| crystal | space group | case | theory | result |
|---|---|---|---|---|
| ZrIrNiSn | R3m | +1.2% uniaxial strain along [11-20] | TASK | density of states within about 0.2 eV of the Fermi level 0.685 states/eV per atom; mean Fermi velocity 3.457 10⁵ m/s |
| SrAg<sub>3</sub> | Pnma | - | optB88-vdW | calculated band gap 0.0 eV |
| Sc5Sb4Se | I4/m | - | PET-OMat-S (machine-learned potential) | formation energy -1.1 eV/atom |
| MgAg<sub>2</sub>TeSe<sub>4</sub> | Imma | Imma order with 62% unlike pairs | r2SCAN | density of states within about 0.4 eV of the Fermi level 0.391 states/eV per atom; energy relative to the Imma order with 46% unlike pairs 10.79 meV/atom |